Calculated properties

Crystal  Space group  System  Method  Remark  Result
CH* dissociation to C* and H* on Ni₂Al₃(101̄1) terminated by Al  -  -  harmonic transition-state theory on r2SCAN+rVV10//rev-vdW-DF2  the same calculation in rev-vdW-DF2 missed its lab check on barriers  log10 of the forward rate constant in s⁻¹ (200 °C) -8.0; log10 of the forward rate constant in s⁻¹ (300 °C) -4.3; log10 of the forward rate constant in s⁻¹ (400 °C) -1.7; log10 of the backward rate constant in s⁻¹ (300 °C, per site at unit coverages) -0.2
O interstitial near the amorphous HfO₂/amorphous In₂O₃ interface  -  depth 5.0 Å in a-In₂O₃ from interface 2, q = +2: 2 In and 1 O neighbours, q = -2: 3 In neighbours, E_F = E_VBM(a-In₂O₃), referenced to gas-phase O₂  DFT-r2SCAN  one site in one model; its depth differs with its charge; not checked against measurements  formation energy (charge +2) -0.84 eV
amorphous Ga-Zn oxide (Ga:Zn = 1:1)  -  Ga atom (bonded to 4 O; 3.42 Å from the defect) at an O vacancy holding one H (charge +1; as H on metal; the missing O was bonded to 1 Ga and 2 Zn; nearest metals Zn at 1.7 Å, Zn at 2.0 Å, Ga at 2.9 Å, Ga at 3.0 Å and Ga at 3.4 Å)  LAK on r2SCAN geometries  such values missed their lab check; a learned potential made the glass  quadrupole coupling C_Q of ⁷¹Ga 9.7 MHz
wurtzite ZnO(101̄0) hydroxylated to 3.0 terminal and 3.0 bridging OH plus 3.0 adsorbed H₂O per nm²  -  Ti atom (in C9H21O3Ti; bonded to 3 O, and to O of the surface) of the adsorbed product of the step O-H* + Ti(OiPr)4 → O-Ti(OiPr)3* + iPrOH, surface coverage 0.75 nm⁻²  r2SCAN ΔSCF on r2SCAN+rVV10 geometries  its lab check passed, but had no case like this; its calibration, in a metal, may not carry over; the product may have lower forms; less sure, as electrons probably drifted into a level that the hole pulls down; less sure for a transition metal in a compound  core-level Ti 2p3/2 binding energy (from the vacuum level of the adsorbate-free surface, calibrated to one measured line) 461.35 eV
Pt(CH3)(CO)2 adsorbed on Pt(111)  -  -  rev-vdW-DF2  a ligand is bound by another atom than usual  net Bader charge on the adsorbate -0.15 e; work function change on adsorption (one adsorbate per 1.29 nm²) -0.13 eV; highest harmonic wavenumber of the adsorbate 3065 cm-1
wurtzite gallium mononitride  P6₃mc, hexagonal  defect pair of a substitutional As impurity at the N site and a substitutional Cd impurity at the Ga site (As_N–Cd_Ga), ground-state structure at each charge state q  DFT-HSE06  a charge isn't stable at this strain; not checked against measurements  change in formation energy at -2% biaxial strain in the (001) plane (charge +1, Fermi level at the valence band top) 1331 meV
hydroxylated monoclinic HfO2(-111), with 2.3 terminal OH and 2.3 bridging OH per nm²  -  reaction Co(CO)3(NO) → Co(CO)2(NO)* + CO (neutral ligand's displacement), 1.31 nm² cell  rev-vdW-DF2//r2SCAN+rVV10  not checked against measurements; a more strongly bound state lies off this path  adsorption energy before reaction (negative if bound) -0.57 eV
bromine-modified α-Al₂O₃(11̄02) (6.6 O/nm² of the bare surface replaced, each by 2 Br)  -  reaction O(surface) + Br2(g) → 2 Br(surface) + 1/2 O2(g), periodic surface cell, 1.22 nm² in area  r2SCAN+rVV10  not checked against measurements; a rebuilt layer, which a real surface needn't reach  mean reaction energy (from zero up to this coverage) 1.03 eV
O on N's site with added H near the interface of Al2O3 on GaN(0001)  -  4.1 Å into the GaN from interface 1, the Ga face, (0001), of GaN against Al2O3  DFT-HSE06  one site in one model; the passivant doesn't stay bonded at the defect  net spin moment (charge state 0) 0.00 μB
rhombohedral InGaZnO₄ (R3m) with V substituting for 11.1% of the Zn (1.4×10²¹ dopants per cm³)  -  crystal with separate Ga and Zn layers, neutral dopants in a periodic supercell, undoped r2SCAN lattice parameters, without SOC  DFT-r2SCAN  not checked against measurements; one dopant per cell can't show mixed charge states  number of free electrons per dopant 1
aqueous cleavage of the Ge-H bond of Ge(GeH3)3-H (a cluster model of germanium) by acid hydrolysis with H3O⁺  -  3 extra explicit H2O, [etchant] = 1 M, direct route, no adduct  B3LYP-D4/C-PCM  this method missed its lab check; ωB97M-V's barriers for Ge and SiGe are far above those from measured etch rates  Gibbs energy rise at 25 °C (between the two points that set ωB97M-V's barrier) 140.4 kJ/mol
monoclinic gallium sesquioxide  -  substitutional Au impurity at the Ga site (Au_Ga), charge +1, spin 1/2, on the Ga site with 6 O at a mean 2.00 Å, about C1 symmetry, nucleus: Ga with 4 O at 1.83 to 1.85 Å, 3.42 Å from the atom with the most spin  DFT-HSE06  the isotropic part lacks core polarization  principal ⁶⁹Ga hyperfine value (smallest in size) -16.2 MHz; principal ⁶⁹Ga hyperfine value (middle in size) -24.1 MHz; principal ⁶⁹Ga hyperfine value (largest in size) -24.6 MHz